Calculated properties

Formula; Symmetry; Theory; Mass density [g/cm3]; E_compound − E_competing phases [meV per atom]; E_coh per atom [eV/atom]
Na5Ba4SrMg5Ga5Se20; P1; DFT (r2SCAN); 4.21; 42; 3.67